Simulation summary

compound	space group	theory	result
TaTi₂N₃	R32	r²SCAN	crystal density 8.761 g/cm³; mean nearest-neighbour distance 2.165 Å; a-axis lattice constant 5.037 Å; unit-cell parameter c 8.249 Å; average distance from the Ti site to its 6 nearest neighbors 2.172 Å
CuSnP2	I-42d	r²SCAN	average DOS within approximately ±0.2 eV of the Fermi level 0.494 states/eV per atom